Computed values

tetragonal tantalum dioxyfluoride (P4₂/mmc, No. 131) ((001) plane strained biaxially by +3%, remaining dimensions unchanged) was studied in GGA-PBE, where its average distance from each atom to its closest neighbor equals 1.995 Å, its shortest O nearest-neighbour distance equals 1.942 Å and its longest O bond length in the first coordination shell equals 2.048 Å.
orthorhombic NaLiBi₂O₆ (Cmmm, No. 65) (at the lattice parameters of NaLiNb₂O₆) was studied in GGA-PBE, where its average distance from each atom to its closest neighbor equals 2.084 Å and its average Bi-site bond length (6 nearest neighbors) equals 2.036 Å.
rhombohedral InGaSc₂N₄ (R3m, No. 160) ((0001) plane strained biaxially by +3%, remaining dimensions unchanged) was studied in GGA-PBE, where its average distance from each atom to its closest neighbor equals 2.102 Å, its shortest Ga nearest-neighbour distance equals 1.969 Å and its longest Ga bond length in the first coordination shell equals 2.132 Å.
trigonal GaScBN₃ (P3m1, No. 156) (at the lattice parameters of GaAlBN₃) was studied in GGA-PBE, where its average distance from each atom to its closest neighbor equals 1.723 Å and its average Sc-site bond length (4 nearest neighbors) equals 1.955 Å.
Within GGA-PBE, cubic ZrAl (Pm-3m, No. 221) (at the lattice parameters of ZrRh) is found to have an average distance from each atom to its closest neighbor of 2.854 Å and an average Al-site bond length (8 nearest neighbors) of 2.854 Å.
WHfSSe3 (P3m1) (on the lattice of WMoSSe3) was studied in r2SCAN+D3(BJ), where its average distance from each atom to its closest neighbor equals 2.517 Å and its average Hf-site bond length (6 nearest neighbors) equals 2.534 Å.
Within GGA-PBE, monoclinic Pb₂Si₃C₅ (Cm, No. 8) (at the lattice parameters of Sn₂Si₃C₅) is found to have an average distance from each atom to its closest neighbor of 1.937 Å and an average Pb-site bond length (4 nearest neighbors) of 2.213 Å.
Within PBE+D3(BJ), trigonal ordered GeS₀.₅Se₁.₅ (P3m1, No. 156) (at the lattice parameters of Ti₂SSe₃) is found to have an average distance from each atom to its closest neighbor of 2.490 Å and an average Ge-site bond length (6 nearest neighbors) of 2.498 Å.
Within GGA-PBEsol, NaSbO3 (R-3) (on the lattice of NaBiO3) is found to have an average distance from each atom to its closest neighbor of 2.123 Å and an average Sb-site bond length (6 nearest neighbors) of 2.060 Å.
Within r²SCAN, tetragonal lanthanum niobate (P-4m2, No. 115) (at the lattice parameters of YNbO₄) is found to have an average distance from each atom to its closest neighbor of 2.136 Å and an average La-site bond length (4 nearest neighbors) of 2.272 Å.
Within GGA-PBE, a two-dimensional crystal of BaPbSn₂F₈ (under an in-plane biaxial strain of +3%) is found to have an average distance from each atom to its closest neighbor of 2.262 Å, a height difference Δz between the highest and lowest atoms of 6.432 Å, a shortest Sn nearest-neighbour distance of 2.050 Å and a longest Sn bond length in the first coordination shell of 2.332 Å.
Within GGA-PBE, monoclinic Li₈SrCaB₄O₁₂ (P2/m, No. 10) ([001]–[010] shear strain: +3%) is found to have an average distance from each atom to its closest neighbor of 1.652 Å, a shortest O nearest-neighbour distance of 1.388 Å and a longest O bond length in the first coordination shell of 1.406 Å.
Within GGA-PBEsol, orthorhombic SnGeSi₂O₈ (Immm, No. 71) ([001]–[100] shear strain: +1.5%) is found to have an average distance from each atom to its closest neighbor of 1.823 Å, a shortest Si nearest-neighbour distance of 1.785 Å and a longest Si bond length in the first coordination shell of 1.876 Å.
Within GGA-PBE, trigonal ordered AlAs₀.₅P₀.₅ (P3m1, No. 156) ((10-10) plane strained biaxially by +3%, remaining dimensions unchanged) is found to have an average distance from each atom to its closest neighbor of 2.453 Å, a shortest As nearest-neighbour distance of 2.483 Å and a longest As bond length in the first coordination shell of 2.552 Å.
Y2Sc5InN8 (Cmmm) (+0.75% shear strain between [010] and [001]) was studied in r²SCAN, where its average distance from each atom to its closest neighbor equals 2.283 Å, its shortest Y nearest-neighbour distance equals 2.325 Å and its longest Y bond length in the first coordination shell equals 2.355 Å.
Cs2AgSbCl6 double perovskite (Fm-3m) (+3.6% shear strain between [110] and [001]) was studied in GGA-PBEsol, where its average distance from each atom to its closest neighbor equals 2.849 Å, its shortest Sb nearest-neighbour distance equals 2.638 Å and its longest Sb bond length in the first coordination shell equals 2.639 Å.
Within rVV10, B2NAs (Imm2) (on the lattice of B2NP) is found to have an average distance from each atom to its closest neighbor of 1.627 Å and an average As-site bond length (3 nearest neighbors) of 1.802 Å.
Within GGA-PBE, Ba2Sb (I4/mmm) (+5.4% shear strain between [110] and [001]) is found to have an average distance from each atom to its closest neighbor of 3.576 Å, a shortest Sb nearest-neighbour distance of 3.545 Å and a longest Sb bond length in the first coordination shell of 3.949 Å.
Within r²SCAN, trigonal Cd₅HgS₆ (P3m1, No. 156) ([0001]–[11-20] shear strain: +1.12%) is found to have an average distance from each atom to its closest neighbor of 2.549 Å, a shortest S nearest-neighbour distance of 2.545 Å and a longest S bond length in the first coordination shell of 2.572 Å.
Within rev-vdW-DF2, gamma-GeTe (Pnma) (+2.25% shear strain between [001] and [010]) is found to have an average distance from each atom to its closest neighbor of 2.869 Å, a shortest Ge nearest-neighbour distance of 2.869 Å and a longest Ge bond length in the first coordination shell of 3.210 Å.
orthorhombic AgNiF₄ (Cmmm, No. 65) was studied in GGA-PBE, where its average distance from each atom to its closest neighbor equals 1.983 Å, its lattice parameter a equals 7.212 Å and its lattice parameter c equals 3.099 Å.
Within GGA-PBEsol, hexagonal MnCoSi (at the lattice parameters of MnCoGe) is found to have an average distance from each atom to its closest neighbor of 2.390 Å and an average Si-site bond length (11 nearest neighbors) of 2.535 Å.
orthorhombic ruthenium diboride (Pmmn, No. 59) (ε = +2% along [001], all other strain components zero) was studied in r²SCAN, where its average distance from each atom to its closest neighbor equals 1.936 Å, its shortest Ru nearest-neighbour distance equals 2.180 Å and its longest Ru bond length in the first coordination shell equals 2.320 Å.
Au3Ag2 (P-3m1) (on the lattice of Au3In2) was studied in GGA-PBEsol, where its average distance from each atom to its closest neighbor equals 2.793 Å and its average Ag-site bond length (11 nearest neighbors) equals 3.059 Å.